Computed values

RbCl$_2$ (space group C2/m) | HISS | calculated E$_{gap}$: 5.1 eV
HfBaTe$_3$ (space group R$\bar{3}$c) | DFT (PBEsol) | volume per atom: 34 Å3/atom
V$_3$C$_2$N (space group C2/m) | r2SCAN meta-GGA | volume per atom: 9 Å3/atom
ThCa$_2$S$_4$ (space group Cmmm), -3% uniaxial strain along [001] | DFT-LDA | volume per atom: 25 Å3/atom
1T-VTe2 (space group P-3m1), -4.5% biaxial strain in the (0001) plane, other dimensions held | r2SCAN+D3(BJ)+SOC | net magnetic moment μ: 0.4 Bohr magnetons per atom
TiSiO$_4$ (space group I4$_1$/a) | DFT (PBEsol) | calculated E$_g$^dir: 2.588 eV
Al$_3$PdZr$_2$ (space group R$\bar{3}$m) | PET-OMat-S (machine-learned potential) | elastic constant C$_{44}$: 73.01 GPa | VRH Poisson's ratio: 0.243 | speed of sound (longitudinal, polycrystalline): 6.120 km/s | transverse sound velocity v$_t$ of the polycrystalline aggregate: 3.565 km/s | Debye temperature from elastic wave velocities: 453.4 K
MoP$_2$ (space group Cmc2$_1$) | HSE12s | volume per atom: 14 Å3/atom
CaZr2Pt2 (space group I4/mmm) | MS1 | electronic DOS in a window of about ±0.2 eV centered on the Fermi energy: 0.458 states/eV per atom
InAlCd$_4$Sr$_2$Si$_2$ (space group C2) | PET-MAD-S 1.6 (machine-learned potential) | polycrystalline shear modulus in the Voigt-Reuss-Hill approximation: 28.77 GPa | polycrystalline Young's modulus (Hill): 73.17 GPa | VRH Poisson's ratio: 0.272 | speed of sound (longitudinal, polycrystalline): 4.003 km/s | transverse sound velocity v$_t$ of the polycrystalline aggregate: 2.241 km/s | Debye temperature from elastic wave velocities: 258.0 K
InZn$_3$LaEu (space group P3m1) | HSE03 | bulk elastic modulus: 40 GPa
GaAuYMg (space group F$\bar{4}$3m), +2% uniaxial strain along [110] | r2SCAN meta-GGA | calculated E$_{gap}$: 0.0 eV